First-principles data

orthorhombic MgSiN2 (Pna21), at 600 K
functional: r²SCAN
lattice thermal conductivity κL: 24 W m⁻¹ K⁻¹
isotopically pure κph: 25 W m⁻¹ K⁻¹
lattice thermal conductivity at a crystallite size of 100 nm: 14 W m⁻¹ K⁻¹
phonon thermal diffusivity Dph: 7.2 mm²/s
constant-volume volumetric heat capacity ρc_v: 3.36 MJ/(m³ K)
anharmonic phonon linewidth as a percentage of phonon frequency (weighted by heat capacity): 0.96

FeGa (R-3m), at 300 K
functional: r²SCAN
remark: metallic, and in good metals electrons carry most of the heat; the lattice part leaves out scattering by electrons, so may be too high
lattice thermal conductivity along the a axis: 2.3 W m⁻¹ K⁻¹
lattice thermal conductivity κl in the b direction: 2.3 W m⁻¹ K⁻¹
κL,c: 3.0 W m⁻¹ K⁻¹

BaPbGeO4 (P212121), at 300 K
functional: r²SCAN
lattice thermal conductivity along the a axis: 1.3 W m⁻¹ K⁻¹
lattice thermal conductivity κl in the b direction: 1.1 W m⁻¹ K⁻¹
κL,c: 1.5 W m⁻¹ K⁻¹

Ruddlesden-Popper Al2La2O7Sr, at a temperature of 600 K
functional: r²SCAN
lattice thermal conductivity along the a axis: 4.7 W m⁻¹ K⁻¹
lattice thermal conductivity κl in the b direction: 4.7 W m⁻¹ K⁻¹
κL,c: 3.6 W m⁻¹ K⁻¹

HgO2Sr (R-3m), at a temperature of 600 K
functional: r²SCAN
lattice thermal conductivity κL: 5.3 W m⁻¹ K⁻¹
isotopically pure κph: 5.3 W m⁻¹ K⁻¹
lattice thermal conductivity at a crystallite size of 100 nm: 3.6 W m⁻¹ K⁻¹
phonon thermal diffusivity Dph: 2.7 mm²/s
constant-volume volumetric heat capacity ρc_v: 1.96 MJ/(m³ K)
anharmonic phonon linewidth as a percentage of phonon frequency (weighted by heat capacity): 5.3

beta-BiCsS2, at a temperature of 300 K
functional: r2SCAN+rVV10
lattice thermal conductivity κL: 0.44 W m⁻¹ K⁻¹
isotopically pure κph: 0.44 W m⁻¹ K⁻¹
lattice thermal conductivity at a crystallite size of 100 nm: 0.40 W m⁻¹ K⁻¹
phonon thermal diffusivity Dph: 0.37 mm²/s
constant-volume volumetric heat capacity ρc_v: 1.19 MJ/(m³ K)
anharmonic phonon linewidth as a percentage of phonon frequency (weighted by heat capacity): 6.2

InK3P2 (Ibam), at a temperature of 300 K
functional: r2SCAN+rVV10
lattice thermal conductivity κL: 1.2 W m⁻¹ K⁻¹
isotopically pure κph: 1.2 W m⁻¹ K⁻¹
lattice thermal conductivity at a crystallite size of 100 nm: 0.91 W m⁻¹ K⁻¹
phonon thermal diffusivity Dph: 0.90 mm²/s
constant-volume volumetric heat capacity ρc_v: 1.28 MJ/(m³ K)
anharmonic phonon linewidth as a percentage of phonon frequency (weighted by heat capacity): 3.8

CrRhGeO6 (P42nm), at 600 K
functional: r2SCAN+U
lattice thermal conductivity κL: 15 W m⁻¹ K⁻¹
isotopically pure κph: 15 W m⁻¹ K⁻¹
lattice thermal conductivity at a crystallite size of 100 nm: 9.6 W m⁻¹ K⁻¹
phonon thermal diffusivity Dph: 3.8 mm²/s
constant-volume volumetric heat capacity ρc_v: 3.84 MJ/(m³ K)
anharmonic phonon linewidth as a percentage of phonon frequency (weighted by heat capacity): 1.8

NaGaCr2O8 (C2/m), at 300 K
functional: r²SCAN
lattice thermal conductivity κL: 2.5 W m⁻¹ K⁻¹
isotopically pure κph: 2.5 W m⁻¹ K⁻¹
lattice thermal conductivity at a crystallite size of 100 nm: 2.1 W m⁻¹ K⁻¹
phonon thermal diffusivity Dph: 1.1 mm²/s
constant-volume volumetric heat capacity ρc_v: 2.29 MJ/(m³ K)
anharmonic phonon linewidth as a percentage of phonon frequency (weighted by heat capacity): 4.0

TiVO4 (Cm), at 600 K
functional: r2SCAN+U
lattice thermal conductivity κL: 6.1 W m⁻¹ K⁻¹
isotopically pure κph: 6.1 W m⁻¹ K⁻¹
lattice thermal conductivity at a crystallite size of 100 nm: 5.0 W m⁻¹ K⁻¹
phonon thermal diffusivity Dph: 1.8 mm²/s
constant-volume volumetric heat capacity ρc_v: 3.35 MJ/(m³ K)
anharmonic phonon linewidth as a percentage of phonon frequency (weighted by heat capacity): 5.2

AuCuIn2Te4 (I-4), at a temperature of 300 K
functional: r2SCAN+rVV10
lattice thermal conductivity κL: 0.99 W m⁻¹ K⁻¹
isotopically pure κph: 0.99 W m⁻¹ K⁻¹
lattice thermal conductivity at a crystallite size of 100 nm: 0.66 W m⁻¹ K⁻¹
phonon thermal diffusivity Dph: 0.76 mm²/s
constant-volume volumetric heat capacity ρc_v: 1.29 MJ/(m³ K)
anharmonic phonon linewidth as a percentage of phonon frequency (weighted by heat capacity): 5.1

CaCu2O4 (Pmna), at 600 K
functional: r²SCAN
lattice thermal conductivity κL: 4.4 W m⁻¹ K⁻¹
isotopically pure κph: 4.4 W m⁻¹ K⁻¹
lattice thermal conductivity at a crystallite size of 100 nm: 3.6 W m⁻¹ K⁻¹
phonon thermal diffusivity Dph: 1.4 mm²/s
constant-volume volumetric heat capacity ρc_v: 3.14 MJ/(m³ K)
anharmonic phonon linewidth as a percentage of phonon frequency (weighted by heat capacity): 3.1

BaS3Si (C2/c), at a temperature of 600 K
functional: r2SCAN+rVV10
lattice thermal conductivity κL: 0.66 W m⁻¹ K⁻¹
isotopically pure κph: 0.67 W m⁻¹ K⁻¹
lattice thermal conductivity at a crystallite size of 100 nm: 0.54 W m⁻¹ K⁻¹
phonon thermal diffusivity Dph: 0.49 mm²/s
constant-volume volumetric heat capacity ρc_v: 1.37 MJ/(m³ K)
anharmonic phonon linewidth as a percentage of phonon frequency (weighted by heat capacity): 7.9

RbTe2Y (P63/mmc), at a temperature of 600 K
functional: r2SCAN+rVV10
lattice thermal conductivity along the a axis: 1.5 W m⁻¹ K⁻¹
lattice thermal conductivity κl in the b direction: 1.5 W m⁻¹ K⁻¹
κL,c: 0.98 W m⁻¹ K⁻¹

BaNb2O6 (barium metaniobate) (C2/m), at a temperature of 600 K
functional: r²SCAN
lattice thermal conductivity along the a axis: 1.8 W m⁻¹ K⁻¹
lattice thermal conductivity κl in the b direction: 2.7 W m⁻¹ K⁻¹
κL,c: 1.3 W m⁻¹ K⁻¹

Al2Se4Te (I4/m), at a temperature of 300 K
functional: r2SCAN+rVV10
lattice thermal conductivity κL: 4.9 W m⁻¹ K⁻¹
isotopically pure κph: 5.0 W m⁻¹ K⁻¹
lattice thermal conductivity at a crystallite size of 100 nm: 3.0 W m⁻¹ K⁻¹
phonon thermal diffusivity Dph: 3.3 mm²/s
constant-volume volumetric heat capacity ρc_v: 1.48 MJ/(m³ K)
anharmonic phonon linewidth as a percentage of phonon frequency (weighted by heat capacity): 1.1